Computed values

| crystal | space group | method | remark | formation energy from the elements [eV/atom] |
|---|---|---|---|---|
| CaBi2Ta2O9 | I4/mmm | GGA-PBEsol | - | -2.44 |
| PtRhNiAl3 | P4mm | DFT-LDA | doubtful: it includes the strain energy of another functional's geometry | -0.91 |
| AuAlSnSe4 | I-4 | rVV10 | - | -0.41 |
| NbIr2 | Cmcm | GGA-PBEsol | - | -0.47 |
| NaSn2As2 | R-3m | r²SCAN | - | -0.32 |
| Cu3SbTe4 | I-42m | GGA-PBEsol | - | -0.02 |
| La2YNi9 | R-3m | SOGGA | doubtful: it includes the strain energy of another functional's geometry | -0.33 |
| Mn2AlB2 MAB phase | Cmmm | RPA@PBEsol | doubtful: it includes the strain energy of another functional's geometry | -0.41 |
| ReFeGe | P63/mmc | MACE-MPA-0 (machine-learned potential) | - | 0.17 |
| Co4Ga3Pb | R-3m | HSE | - | 0.26 |
| YIn2AlP4 | I4/mmm | SCAN+rVV10 | doubtful: it includes the strain energy of another functional's geometry | -0.50 |
| Rb2PdS2 | Cmc21 | r²SCAN | - | -1.04 |